First-principles data

r²SCAN run on Heusler YAu2In (space group Fm-3m, no. 225) finished: density = 11.82 g/cc, cohesive energy (E_coh) = 4.12 eV atom⁻¹, Fermi-level density of states = 0.391 per eV per atom
r²SCAN run on Li2SrNi2P2 (space group R-3m, no. 166) finished: density = 4.25 g/cc, E_hull (compound itself excluded from the hull) = 48 meV atom⁻¹, cohesive energy (E_coh) = 3.79 eV atom⁻¹, Fermi-level density of states = 0.52 per eV per atom
PBE run on ordered Hf0.5Ti0.5Re (space group Fm-3m, no. 225) finished: density = 15.15 g/cc, E_hull (compound itself excluded from the hull) = 49 meV atom⁻¹, cohesive energy (E_coh) = 7.14 eV atom⁻¹, Fermi-level density of states = 0.72 per eV per atom
r2SCAN+rVV10 run on γ′-gallium selenide (space group R-3m, no. 166) finished: density = 5.02 g/cc, E_hull (compound itself excluded from the hull) = -86 meV atom⁻¹, cohesive energy (E_coh) = 3.54 eV atom⁻¹ [observed: GaSe (hexagonal, P63/mmc): density = 5.03 g/cm³]
r2SCAN+rVV10 run on ZnSe9 (space group C2, no. 5) finished: density = 5.17 g/cc, E_hull (compound itself excluded from the hull) = 59 meV atom⁻¹, cohesive energy (E_coh) = 2.71 eV atom⁻¹
PBEsol run on MgRh4Ir4 (space group I4/mmm, no. 139) finished: density = 15.83 g/cc, Fermi-level density of states = 1.20 per eV per atom
r2SCAN+rVV10 run on Rb5Na3Te4 (space group Pm) finished: density = 3.67 g/cc, E_hull (compound itself excluded from the hull) = 16 meV atom⁻¹, cohesive energy (E_coh) = 2.65 eV atom⁻¹
r²SCAN run on Mo2TcB2 (space group P4/mbm) finished: density = 9.32 g/cc, E_hull (compound itself excluded from the hull) = 44 meV atom⁻¹, cohesive energy (E_coh) = 6.37 eV atom⁻¹, Fermi-level density of states = 0.67 per eV per atom
r²SCAN run on Hf7Sn3B8 (space group P-6m2, no. 187) finished: density = 11.35 g/cc, E_hull (compound itself excluded from the hull) = 12 meV atom⁻¹, cohesive energy (E_coh) = 6.61 eV atom⁻¹, Fermi-level density of states = 0.16 per eV per atom
r2SCAN+rVV10 run on SrAs2 (space group I4/mmm, no. 139) finished: density = 4.96 g/cc, E_hull (compound itself excluded from the hull) = 213 meV atom⁻¹, cohesive energy (E_coh) = 3.42 eV atom⁻¹, Fermi-level density of states = 0.29 per eV per atom
r2SCAN+rVV10 run on Rb2AgAs (space group Cmcm, no. 63) finished: density = 4.58 g/cc, E_hull (compound itself excluded from the hull) = -34 meV atom⁻¹, cohesive energy (E_coh) = 2.44 eV atom⁻¹
r2SCAN+rVV10 run on PbSb2S4 (space group R-3m, no. 166) finished: density = 5.53 g/cc, E_hull (compound itself excluded from the hull) = 75 meV atom⁻¹, cohesive energy (E_coh) = 3.36 eV atom⁻¹ [observed: PbSb2S4 (zinckenite, P63): density = 5.16 g/cm³ (natural mineral, specific gravity)]